{"formula": "Ti3VS8", "sg": "P2/m", "xc": "PBE+D3(BJ)", "magnetic moment [μB/atom]": 0.07}
{"formula": "Nb2CoAl", "sg": "F-43m", "xc": "PW91", "magnetic moment [μB/atom]": 0.47}
{"formula": "MnFePt6", "sg": "P4/mmm", "xc": "PBEsol", "magnetic moment [μB/atom]": 1.10}
{"formula": "EuCo2Al9", "sg": "P6/mmm", "case": "under uniaxial strain of +4.5% in the [1-100] direction", "xc": "r2SCAN", "magnetic moment [μB/atom]": 0.59}
{"formula": "Ba2MnSnO6", "sg": "P-3m1", "xc": "PBE", "magnetic moment [μB/atom]": 0.30}
{"formula": "FeCo2Ni", "sg": "Cmmm", "xc": "r2SCAN", "magnetic moment [μB/atom]": 1.78}
{"formula": "BiFeO3", "sg": "R3c", "case": "(0001)-layered antiferromagnetic order", "lab value": "BiFeO3 (perovskite): saturation moment per atom = 0.01 μB (in a saturating field, 5 K, weak ferromagnetism of canted antiferromagnet, epitaxial film, SQUID magnetometry)", "xc": "LDA+U", "magnetic moment [μB/atom]": 0.00}
{"formula": "V3Fe3Co2", "sg": "P-4m2", "case": "+1% biaxial strain in the (001) plane", "xc": "PBEsol", "magnetic moment [μB/atom]": 1.03}
{"formula": "CsNi2O3", "sg": "C2/m", "xc": "r2SCAN", "magnetic moment [μB/atom]": 0.00}
{"formula": "VSTe", "sg": "P-3m1", "xc": "PBE+D3(BJ)", "magnetic moment [μB/atom]": 0.21}
{"formula": "Mn3NiCu2Al6", "sg": "P2/m", "xc": "PBEsol", "magnetic moment [μB/atom]": 0.53}
{"formula": "MnFe3Pd2Ni2", "sg": "P4mm", "xc": "PBEsol", "magnetic moment [μB/atom]": 1.79}
{"formula": "Fe6CoNi", "sg": "Amm2", "xc": "vdW-DF", "magnetic moment [μB/atom]": 2.16}
{"formula": "PrNi2Sb2", "sg": "I4/mmm", "xc": "PBE", "remark": "not the ground state; doubtful", "magnetic moment [μB/atom]": 0.47}
{"formula": "MoFeB", "sg": "Fmmm", "xc": "LDA", "magnetic moment [μB/atom]": 0.00}
{"formula": "Co2BeGa", "sg": "Fm-3m", "case": "at the lattice parameters of Co2MnGa", "xc": "PBEsol", "magnetic moment [μB/atom]": 0.00}
{"formula": "TiBiAl2O6", "sg": "P4/mmm", "xc": "LDA", "magnetic moment [μB/atom]": 0.10}
{"formula": "Mn2SSe", "sg": "P4mm", "case": "(001) biaxial strain, ε = +1%", "xc": "LDA", "magnetic moment [μB/atom]": 0.00}
{"formula": "FeCo6Pt7", "sg": "P4/mmm", "case": "5 GPa", "xc": "PBE", "magnetic moment [μB/atom]": 1.22}
{"formula": "CsMnHfF7", "sg": "Cmcm", "xc": "PBE+U", "magnetic moment [μB/atom]": 0.50}
{"formula": "MnFePd6", "sg": "Fm-3m", "xc": "PBE", "magnetic moment [μB/atom]": 0.57}
{"formula": "HfVO4", "sg": "I4_1md", "xc": "PBE+U", "magnetic moment [μB/atom]": 0.17}
{"formula": "Hg2NiF6", "sg": "P4_2/mnm", "xc": "PBE+U", "magnetic moment [μB/atom]": 0.22}
{"formula": "TaW2ReSe8", "sg": "Pmm2", "case": "under uniaxial strain of +0.8% in the [001] direction", "xc": "PBE+D3(BJ)", "magnetic moment [μB/atom]": 0.01}